DFT results

According to r2SCAN, Ti2OsIr [Fm-3m] (no spin) has an atomic volume of 14.7 Å^3/atom. According to r2SCAN, Ga2Be3B2S9 [P1, #1] has an atomic volume of 16.6 Å^3/atom. According to r2SCAN, ZrGeSb [P4/nmm, #129] has an atomic volume of 21.2 Å^3/atom. At the r2SCAN+rVV10 level, NaCsCl2 [Fm-3m, #225] shows an atomic volume of 29.0 Å^3/atom.